Computed values

LuAlF6 in Fm-3m by mTASK (remark: doubtful) => electron effective mass 4.92 m_0
Zr3FeN in Cmcm by PBEsol+DMFT => maximum long-time d-shell magnetic moment in the paramagnetic phase 0.372 Bohr magnetons, max. instantaneous d moment 1.835 Bohr magnetons, effective mass enhancement 1.224
silicon carbide in P42/mnm by HSE12 => hole effective mass mh* harmonically averaged over directions 0.515 m_0 [measured: SiC (phase not stated): hole mass = 1 m_e]
RhSi2 in Cmce, neutral Si vacancy (4-fold site), 48-atom cell by HISS => density of states within about 0.4 eV of the Fermi energy 0.245 states/eV per atom
tsumoite (bismuth monotelluride), Sr substituting for Bi (site 3 of 3), 1 in 18 by LDA (remark: doubtful: it includes the strain energy of another functional's geometry) => ΔE_sub -0.8 eV
HfGa2-type TiAl2, Mo substituting for Al (next to 8 Al and 4 Ti), 1 in 16 by r²SCAN+rVV10 => density of states within about 0.4 eV of the Fermi energy 0.462 states/eV per atom
Hf4CN3 in C2/m, neutral C vacancy, 48-atom cell by HSE06 => density of states within about 0.4 eV of the Fermi energy 0.239 states/eV per atom
Mg3La3AuIn2 in P31m, neutral La vacancy, 27-atom cell by HISS => density of states within about 0.4 eV of the Fermi energy 0.690 states/eV per atom
Pb4Sn3S6Se in Cm, Cd substituting for Pb (site 1 of 4), 1 in 12 by rev-vdW-DF2 (remark: doubtful: it includes the strain energy of another functional's geometry) => ΔE_sub 0.3 eV
(10-11) La6Al7 surface in R-3m, 9.9 Å film by HSE06 => calculated energy gap 0.0 eV
(100) AuCuSn3 surface in P-1, 7.7 Å film by HSEsol (remark: doubtful: it includes the strain energy of another functional's geometry) => γ_surf 0.6 J m⁻²
(11-20) WCo surface in R-3m, 6.7 Å film by optB88-vdW => electron work function 3.9 eV